1. IrNi2CuPtAl5 (space group Cm): MACE-MPA-0 (machine-learned potential) B0 140 GPa
2. B20 NiSi (space group P2_13), neutral Si monovacancy, 32-atom simulation cell, Si-rich chemical potentials: PET-MAD-S 1.6 (machine-learned potential) formation energy E_f -0.93 eV
3. Al2O3, (0001)-oriented slab, thickness ≈ 9 Å, Sc substituted for the outermost Al: DFT (PBE) CBM depth below vacuum 1.13 eV
4. CuPt-type InGaAs2, neutral As monovacancy (next to 1 Ga and 3 In), 28-site supercell, all Δμ = 0 relative to the elemental phases: DFT (PBE) (remark: doubtful: it includes the strain energy of another functional's geometry) formation energy E_f 1.46 eV